Simulation summary

Formula & System & Functional & Remark & Segregation energy from the same defect in bulk TiSi2 (negative if bound) [eV] \\
\hline
diffusion of the Ti self-interstitial along the coincidence interface of C54 TiSi2(001) with N-terminated wurtzite AlN(000-1) & matched at 4:9 surface cells, rotated by 0.1°, AlN strained by 2.5% and 1.9%, with a the shortest axis and c the longest & DFT (PBEsol) & the same calculation in r2SCAN missed its lab check; an idealized interface; the defect's lowest form includes an antisite, and might come apart & -3.07 \\